Calculated properties

CaSbAsO6 in P312 / PBE+D3 / ΔE_mix vs. P-31m CaSb2O6 and P-31m CaAs2O6 15.86 meV per atom